{"compound": "substitutional Al on Si site 1 of plane 2, with 4 Si nearest neighbors, in sample 14 of an amorphous Ti₀.₅₀Si₀.₅₀ contact to Si", "method": "r²SCAN (VASP, relaxed)", "segregation energy from the bulk [eV]": -0.984, "shift of the electron barrier [eV]": 0.152, "volume added by the dopant [Å³]": -2.62}
{"compound": "substitutional B on Si site 2 (1 Ti and 4 Si neighbors) in layer 1 of the a-Ti₀.₃₃Si₀.₆₇/Si interface (sample 3)", "method": "r²SCAN (our DFT code, on VASP's structure)", "segregation energy from the bulk [eV]": -0.447, "shift of the electron barrier [eV]": -0.019}
{"compound": "arsenic incorporated in the film on the silicon site surrounded by 5 titanium and 3 silicon atoms (site 7) in sample 11 of silicon contacted with amorphous Ti₀.₅₀Si₀.₅₀", "method": "r²SCAN (our DFT code, on VASP's structure)", "segregation energy from the bulk [eV]": -0.452, "shift of the electron barrier [eV]": 0.00322}
{"compound": "Si-site B impurity in the amorphous overlayer of Ti₀.₅₀(Si,Ge)0.50/Si₀.₅Ge₀.₅ contact sample #1 (site #2, neighbors Ti ×2, Ge ×3, Si ×2)", "method": "PET-MAD (a learned potential, unrelaxed)", "segregation energy from the bulk [eV]": -0.364}
{"compound": "amorphous Ti₀.₅₀(Si,Ge)0.50 contact to Si₀.₅Ge₀.₅ with Ge replaced by Se at film site 2 (neighbouring atoms 3 Ti, 2 Ge and 1 Si, sample 23)", "method": "r²SCAN (VASP, relaxed)", "segregation energy from the bulk [eV]": -2.01, "shift of the electron barrier [eV]": -0.0226, "volume added by the dopant [Å³]": -1.01}
{"compound": "phosphorus incorporated in the film on the silicon site surrounded by 5 titanium and 3 silicon atoms (site 5) in sample 1 of silicon contacted with amorphous Ti₀.₅₀Si₀.₅₀", "method": "r²SCAN (VASP, unrelaxed)", "segregation energy from the bulk [eV]": -0.741, "shift of the electron barrier [eV]": 0.00668}
{"compound": "P for Si in the film (site 1, with 2 Ge and 2 Si as neighbours) at a contact of amorphous Ti0.50(Si,Ge)0.50 on Si0.5Ge0.5, sample 11", "method": "HSE06 + SOC", "segregation energy from the bulk [eV]": -1.13, "shift of the electron barrier [eV]": -0.162}
{"compound": "Sb_Si at the a-Ti₀.₅₀(Si,Ge)0.50/Si₀.₅Ge₀.₅ contact (sample 7, plane 3, site 1, neighbours: 3 Ge, 1 Si)", "method": "HSE06 + SOC", "segregation energy from the bulk [eV]": -0.577, "shift of the electron barrier [eV]": -0.973}
{"compound": "substitutional In on Si site 4 (1 Ti and 4 Si neighbors) in layer 3 of the a-Ti₀.₅₀Si₀.₅₀/Si interface (sample 9)", "method": "r²SCAN (VASP, relaxed, force limit: 0.02, k points: 4, spin orbit: False)", "segregation energy from the bulk [eV]": -1.54, "shift of the electron barrier [eV]": 0.304, "volume added by the dopant [Å³]": 10.4}